Ir(PF3)* dissociation to Ir* + PF3* on the Si-terminated (011) surface of IrSi, axes ordered b < a < c, with a precoverage of 16.5 Si per nm², 1.57 nm² cell
functional: optB88-vdW//rev-vdW-DF2
remark: the same calculation in rev-vdW-DF2 missed its lab check on clean surfaces' barriers; the surface itself rearranges; only an estimate, as no saddle converged; it binds differently on the clean surface
energy of the transition state less that on the clean surface, both relative to the gas: -1.95 eV

fragmentation of surface-bound Rh(cyclo[C(CH2)CHCHCHCH])(chd) into Rh(chd) and cyclo[C(CH2)CHCHCHCH] adsorbates on rhodium (111), chd: 1,3-cyclohexadiene
functional: harmonic transition-state theory on rev-vdW-DF2
remark: this method missed its lab check on barriers; an adsorbate's ring lies on the surface, and has nearly left its metal; no saddle, as the path falls straight to the products
log10 of the forward rate constant in s⁻¹ (200 °C): 10.7
log10 of the forward rate constant in s⁻¹ (300 °C): 11.1
log10 of the forward rate constant in s⁻¹ (400 °C): 11.3